DFT results

We ran DFT-r2SCAN on a neutral Mg-on-Au antisite in CaMg4Au2 (P42/mnm) (28-atom cell) and found that its electronic DOS in a window of about ±0.4 eV centered on the Fermi energy is 0.398 states/eV per atom.